DFT results

According to PBE0, Al1 B2 N2 P1 (space group P-6m2) (external pressure of 1 GPa) has a calculated band gap of 0.91 eV.

At the PBE+D3(BJ) level, Hf1 Pt1 Se4 (space group P2/m) (+1.5% isotropic strain within the (100) plane) shows a lattice constant a of 5.790 Å, a lattice constant b of 3.799 Å, a lattice constant c of 6.202 Å, a density of 8.398 g/cm³, a mean distance to the nearest neighbour of 2.581 Å and a shortest distance from Hf to its first shell of neighbours of 2.661 Å.

At the WC level, CsI (space group Fm-3m) shows a calculated smallest direct gap of 4.144 eV. Experiment gives CsI (B2 (CsCl-type), Pm-3m) a band gap of 6.3 eV.

According to DFT (LDA), TiPtSi2 (space group Pmma) has a lattice constant a of 6.940 Å, a lattice constant b of 3.756 Å, a lattice constant c of 4.228 Å, a density of 9.014 g/cm³ and a mean distance to the nearest neighbour of 2.557 Å.

According to HSE06@PBE, Cd4 Mg1 S6 Zn1 (space group P3m1) has a calculated band gap of 2.33 eV.

At the DFT-PBE level, As1 Ga6 (space group R-3m) shows a density of states within about 0.4 eV of the Fermi level of 0.309 states/eV per atom, a shear modulus (Hill average) of 26.81 GPa, a Young's modulus (Hill average) of 66.68 GPa, an elastic constant C11 of 79.62 GPa, an elastic constant C12 of 27.07 GPa and an elastic constant C13 of 25.52 GPa.

According to DFT-PBEsol, wurtzite AlSb (space group P63mc) has a bulk modulus of 54 GPa. Experiment gives AlSb (zincblende, F-43m) a bulk modulus of 58 GPa.

According to mBJ, F6 K1 Na1 Zn2 (space group Fm-3m) (external pressure of 6 GPa) has a calculated smallest direct gap of 6.807 eV.